The Mg_Hf defect in monoclinic HfO2 (charge -2, atom: Hf with 7 O at 2.00 to 2.30 Å, 3.2 Å from the defect) was studied in r2SCAN, where its net Bader charge on Hf in the ground state equals 2.63 e and its defect-induced change in the Bader charge on hafnium equals -0.02 e.